Simulation summary

According to r2SCAN+rVV10, the reaction Ru(EtCp)2 → Ru(EtCp)* + EtCp* (Ru(EtCp)2 = bis(ethylcyclopentadienyl)ruthenium) on a-TiO2 with a surface OH coverage of 4.1 per nm² (1.46 nm² cell) (remark: this method missed its lab check on barriers; a higher saddle may lie on the way; one patch of a glass that a learned potential made; the saddle covers only part of the step; the saddle may be that of another motion) has an activation energy from the adsorbed state of 3.08 eV and a transition-state energy relative to the separated reactants of 1.82 eV. According to rev-vdW-DF2//r2SCAN+rVV10, the etch step (*Ge)GeF3 + HF(g) + H2O(g) → *GeH + GeF4(g) + H2O(g) (HF breaking the last Ge-Ge back bond, with H2O as the proton's relay; once the site has reacted with 2 HF) on Si0.5Ge0.5(100) (2×1) reconstruction with one H on each atom of the dimers (1.22 nm² cell) (remark: r2SCAN+rVV10 missed its lab check on barriers; one random arrangement of the alloy) has an activation barrier relative to the adsorbed state of 2.03 eV, a transition-state energy relative to the separated reactants of 1.12 eV and a barrier for the reverse step, starting from the adsorbed products of 0.73 eV. According to r2SCAN+rVV10, the reaction C6H6O3P* + H* → PhPO3H2 at a full inhibitor layer of phenylphosphonic acid (bound by PhPO3H2 + OH* → PC6H6O3* + H2O; 3.6 per nm²) on a-Al2O3 with a surface OH coverage of 7.2 per nm² (1.11 nm² cell) (remark: this method missed its lab check on layers' densities and losses; one patch of a glass that a learned potential made; the saddle may be that of another motion; the slab has a lower form) has a reaction barrier of 1.70 eV. According to r2SCAN+rVV10, the reaction N2H4 → NHNH2* + H* (dissociative adsorption) on bare Ru(0001) surface (1.01 nm² cell) (remark: this method missed its lab check on barriers) has an activation barrier relative to the adsorbed state of 0.93 eV, a transition-state energy relative to the separated reactants of -0.96 eV and a reverse barrier height E_b,rev of 1.73 eV. According to HSE06-D3(BJ)//r2SCAN+rVV10, the etch step (*O)SiCl3 + HF(g) → *OH + SiCl3F(g) (HF breaking the last Si-O back bond; once the site has reacted with 2 HCl) on a-SiO2 surface with OH coverage of 4.1 nm⁻² (at the Si that starts bonded to O at 1.61, Cl at 2.01, Cl at 2.03 and Cl at 2.04 Å, whose 1.61 Å bond breaks, 1.45 nm² cell) (remark: r2SCAN+rVV10 missed its lab check on barriers; one patch of a glass that a learned potential made; one site of one small amorphous model; the surface is metastable, as it has a lower form) has an activation barrier relative to the adsorbed reactants of 1.49 eV, a transition-state energy relative to the separated reactants of 0.89 eV and a ΔE‡_rev (adsorbed products → TS) of 1.21 eV. At the r2SCAN+rVV10 level, the etch step HF(g) → F (on 1 W) + H (on 2 W) (HF breaking its H-F bond) on bare W(110) (1.13 nm² cell) (remark: not checked against measurements) shows an activation barrier relative to the adsorbed state of 0.09 eV, a transition-state energy relative to the separated reactants of -0.33 eV and a transition-state energy relative to the final state, E_TS − E_FS of 1.70 eV. At the HSE06-D3(BJ)//r2SCAN+rVV10 with a ωB97M-V cluster correction level, the etch step (*Ge)3GeH + NH3(g) → (*Ge)2GeH(NH2) + *GeH (NH3 breaking the Ge-Ge back bond) on H/Ge(111) at a coverage of one H on every top-layer Ge atom (1.25 nm² cell) (remark: r2SCAN+rVV10 missed its lab check on barriers) shows an activation barrier relative to the adsorbed reactants of 2.23 eV, a transition-state energy relative to the separated reactants of 2.08 eV, a back-reaction barrier of 0.87 eV and an overall energy barrier (largest rise from any state to a later one) of 2.23 eV. According to r2SCAN+rVV10, the reaction AlMe2(OiPr) → C5H12AlO* + H* (by C-H scission; AlMe2(OiPr) = isopropoxodimethylaluminium) on pristine Co(0001) (0.84 nm² cell) (remark: this method missed its lab check on barriers) has an activation energy from the adsorbed state of 0.27 eV and a transition-state energy relative to the separated reactants of -1.62 eV. According to r2SCAN+rVV10, the reaction NH3(g) → NH2* + H* (dissociative adsorption; NH2 goes to the Al atom and H to the N atom) at two bonded surface atoms (bare Al and bare N) on clean AlN(10-10) (1.23 nm² cell) (remark: this method missed its lab check on barriers) has an activation barrier relative to the adsorbed state of 0.77 eV, a transition-state energy relative to the separated reactants of -1.18 eV and a reverse barrier height E_b,rev of 1.34 eV. According to rev-vdW-DF2//r2SCAN+rVV10, the etch step (*N)2(*NH)SiF + HCl(g) → (*N)2SiClF···*NH2 (HCl adding across the Si-N back bond (to *NH)) on β-Si3N4(0001) slab covered with 6.0 F/nm² and 6.0 NH/nm² (1.50 nm² cell) (remark: r2SCAN+rVV10 missed its lab check on barriers) has an activation barrier relative to the adsorbed reactants of 1.26 eV, a transition-state energy relative to the separated reactants of 1.03 eV, a back-reaction barrier of 0.27 eV and an overall energy barrier (largest rise from any state to a later one) of 1.26 eV. At the ωB97M-V//r2SCAN+rVV10 level, the ligand transfer F* + SiHCl(CH3)2 → Cl* + SiHF(CH3)2, which hands Cl to a top Hf atom (originally bonded to 6 F) on (100) HfF4 (1.52 nm² cell) (remark: r2SCAN+rVV10 missed its lab check on barriers) shows an activation barrier relative to the adsorbed state of 0.86 eV, a transition-state energy relative to the separated reactants of -0.20 eV, a barrier for the reverse step, starting from the adsorbed products of 0.89 eV and an overall energy barrier, desorption included (largest energy rise from any state to any later state) of 0.94 eV. At the rev-vdW-DF2//r2SCAN+rVV10 level, the reaction Bi (adatom) + As (top layer) → Bi (top layer) + As (adatom) (an adatom's exchange into the top layer) on clean (110) surface of GaAs (1.35 nm² cell) (remark: not checked against measurements; a lower path may exist) shows an activation energy E_a of 1.36 eV and a reverse barrier height E_b,rev of 0.59 eV.